{"formula": "Co", "sg": "Fm-3m, #225", "case": "(111) face, t_film = 16.1 Å", "xc": "GGA-PBEsol", "DOS at the Fermi level [states/eV per atom]": 0.953, "electron spin polarization in an energy window around EF [%]": -67.11, "maximum spin magnetic moment on a single atom [μ_B]": 1.706}
{"formula": "Mg3ZnF8", "sg": "Immm, #71", "xc": "PET-MAD-S 1.6+D3(BJ) (machine-learned potential)", "E_f [eV atom⁻¹]": -3.57}
{"formula": "α-MgH2", "sg": "P4_2/mnm, #136", "case": "(001) face, t_film = 18.0 Å", "xc": "r²SCAN", "E_vac − E_CBM [eV]": 1.64}
{"formula": "Ta5MoN6", "sg": "P-31m, #162", "case": "neutral point defect V_Ta (site 1 of 3), 36-atom supercell, referenced to the pure elements", "xc": "PET-OMat-S (machine-learned potential)", "energy of formation [eV]": 1.74}
{"formula": "Pr2O3", "sg": "P-3m1, #164", "case": "(0001) face, t_film = 5.9 Å", "xc": "GGA-PBEsol", "average nearest-neighbor distance [angstrom]": 2.341, "vertical distance between the film's topmost and bottommost nuclei [angstrom]": 4.125, "closest atom–atom distance [angstrom]": 2.276}
{"formula": "MgZnO2", "case": "(11-20)-oriented film, film thickness ~8 Å, {110}-oriented with respect to the parent cubic axes, Hg in place of the outermost Zn", "xc": "GGA-PBE", "ionization potential (IP) [eV]": 4.92}
{"formula": "HfGeO4", "sg": "I41/a", "case": "(001) surface, 7.9 Å film", "xc": "GGA-PBEsol", "remark": "doubtful: it includes the strain energy of another functional's geometry", "surface energy [J m⁻²]": 1.17}
{"formula": "CuPt-ordered GaInAs2", "sg": "R3m, #160", "case": "(11-20) face, t_film = 4.2 Å", "observed": "Ga0.5In0.5As (alloy): band gap 0.8 eV (polycrystal, 100 K, direct, n = 5e16 to 2.5e18 cm-3, photoconductivity)", "xc": "HSE", "computed bandgap energy [eV]": 2.32}
{"formula": "AuAg3", "sg": "P-6m2, #187", "case": "neutral point defect V_Au, 36-atom simulation cell, Ag-rich chemical potentials", "xc": "GGA-PBEsol", "energy of formation [eV]": 0.89}
{"formula": "TiW2", "sg": "C2/m, #12", "case": "(100) face, t_film = 11.8 Å", "xc": "GGA-PBE", "average nearest-neighbor distance [angstrom]": 2.668, "vertical distance between the film's topmost and bottommost nuclei [angstrom]": 10.44, "closest atom–atom distance [angstrom]": 2.513}
{"formula": "NbMo3S8", "sg": "Pmm2, #25", "case": "neutral point defect Nb_Mo (site 2 of 3), 24-atom supercell, referenced to the pure elements", "xc": "PBE+D3(BJ)", "energy of formation [eV]": -0.43}
{"formula": "B32 LiCd", "case": "(111) face, t_film = 15.5 Å", "xc": "GGA-PBE", "E_vac − EF [eV]": 3.10}
{"formula": "Nb2WMo2", "sg": "C2/m, #12", "case": "(100) face, t_film = 6.5 Å", "xc": "GGA-PBEsol", "E_vac − EF [eV]": 3.60}
{"formula": "tetragonal perovskite SrHfO3", "case": "(100) face, t_film = 5.7 Å", "observed": "bulk SrHfO3 (cubic perovskite, Pm-3m): band gap 6.1 eV", "xc": "GGA-PBEsol", "computed bandgap energy [eV]": 3.70}
{"formula": "Pt4GeSi", "sg": "C2/m", "case": "neutral Pt-on-Ge antisite, 24-atom cell", "xc": "r²SCAN", "mean outward NN displacement Δr around the defect [angstrom]": 0.081, "maximum host-atom displacement Δr_max [angstrom]": 0.109}
{"formula": "LiInW2O6", "sg": "Fm-3m, #225", "xc": "r²SCAN", "remark": "doubtful: the cell and its end members may not have kept one structure", "excess enthalpy over a mechanical mixture of R-3c LiWO3 and R-3c InWO3 [meV per atom]": 55.51}
{"formula": "Li4Cl3Br", "sg": "Cmmm, #65", "case": "neutral point defect V_Li (next to 1 Br and 5 Cl), 32 atoms/cell", "xc": "GGA-PBE", "mean outward NN displacement Δr around the defect [angstrom]": 0.077, "maximum host-atom displacement Δr_max [angstrom]": 0.194}
{"formula": "LaSi2NbO8", "sg": "I-4m2", "xc": "r²SCAN", "second-order elastic constant C33 [GPa]": 449.6, "second-order elastic constant C44 [GPa]": 54.23, "ν_VRH": 0.339, "polycrystalline P-wave velocity [km s⁻¹]": 7.569, "shear sound speed (polycrystalline) [km s⁻¹]": 3.732, "θD from the mean sound velocity [K]": 546.9}
{"formula": "ZrTa2C3", "sg": "Immm", "case": "(001) surface, 4.8 Å film", "xc": "r²SCAN", "density of states within about 0.2 eV of the Fermi energy [states/eV per atom]": 0.598}
{"formula": "SnSi2O6", "sg": "C2, #5", "xc": "GGA-PBE", "lattice parameter a [angstrom]": 9.363, "b [angstrom]": 4.964, "c lattice constant [angstrom]": 5.766, "volumetric mass density [g/cm³]": 3.357, "average nearest-neighbor distance [angstrom]": 1.669, "β angle of the conventional unit cell [deg]": 90.74}
{"formula": "NaCl", "case": "(110) face, t_film = 12.1 Å", "observed": "NaCl (rock salt, Fm-3m): electron affinity 0.5 eV (single crystal, from lowering of Na work function at Na colloids in NaCl, photoconductivity versus photoemission threshold)", "xc": "PBE+D3(BJ)", "E_vac − E_CBM [eV]": 1.99}
{"formula": "HfTaC2", "sg": "R-3m", "case": "Sc substituting for Ta, 14.3% Sc", "xc": "GGA-PBE", "density of states within about 0.4 eV of the Fermi energy [states/eV per atom]": 0.233}
{"formula": "Mn2Fe3Co3", "sg": "R-3m, #166", "xc": "GGA-PBEsol", "magnetization M [μB/atom]": 2.06}
{"formula": "InAlS3", "sg": "Cm, #8", "xc": "PET-OMat-S+D3(BJ) (machine-learned potential)", "volume per atom [Å^3/atom]": 20.5}
{"formula": "Hf4C3N", "sg": "Pm-3m", "xc": "GGA-PBE", "density of states within about 0.4 eV of the Fermi energy [states/eV per atom]": 0.174, "G_VRH [GPa]": 191.6, "Young's modulus (Voigt–Reuss–Hill average) [GPa]": 457.4, "ν_VRH": 0.193, "polycrystalline P-wave velocity [km s⁻¹]": 6.270, "shear sound speed (polycrystalline) [km s⁻¹]": 3.865}
{"formula": "TlGaTeS", "sg": "R3m, #160", "case": "two-dimensional crystal, thickness of 2 layers", "xc": "PBEsol+D3(BJ)-ATM", "computed bandgap energy [eV]": 0.00}
{"formula": "WC-type NbN", "case": "(11-20) face, t_film = 8.8 Å", "xc": "LDA", "surface energy [J m⁻²]": 3.40}
{"formula": "TiNbRu2", "sg": "Fm-3m", "case": "(110) surface, 6.6 Å film", "xc": "r²SCAN", "E_vac − EF [eV]": 4.55}
{"formula": "half-Heusler MgCuBi", "sg": "F-43m", "case": "Sn substituting for Bi, 1 in 8", "xc": "GGA-PBEsol", "remark": "doubtful", "substitution energy [eV]": -0.26}
{"formula": "Ru2PS2Br", "sg": "P2_1, #4", "xc": "GGA-PBEsol", "remark": "doubtful", "density of states within about 0.4 eV of the Fermi energy [states/eV per atom]": 0.205}
{"formula": "CaCd2Sb2", "sg": "P-3m1, #164", "case": "(10-11) face, t_film = 10.6 Å", "xc": "HSE06@PBE", "ionization potential (IP) [eV]": 4.56}
{"formula": "VReB4", "sg": "P-6m2, #187", "case": "neutral point defect v_Re, 24-atom supercell, referenced to the pure elements", "xc": "GGA-PBEsol", "energy of formation [eV]": 6.70}